First-principles data

HSE06 hybrid DFT gives RuV2 in I4/mmm (remark: without LO-TO splitting) a highest zone-center phonon frequency of 392 cm-1.

r2SCAN meta-GGA gives Lu3PBi2 in P-3m1 (under biaxial strain of -2.25% in the (0001) plane) a lattice constant a of 4.093 Å, a lattice constant c of 10.71 Å, a density of 10.40 g/cm³, a mean distance to the nearest neighbour of 2.916 Å, a shortest distance from P to its first shell of neighbours of 2.797 Å and a longest distance from P to its first shell of neighbours of 2.797 Å.